Simulation summary

Compound	Symmetry	System	Method	Result
tetragonal AlGa$_4$CuTe$_8$	P-42m	neutral Te self-interstitial, 28-atom simulation cell	GGA-PBEsol	calculated energy gap between occupied and unoccupied states 0.000 eV
CrIr2Pd	R-3m	(11-20) surface, 8.0 Å film	GGA-PBEsol	vacuum work function 4.8 eV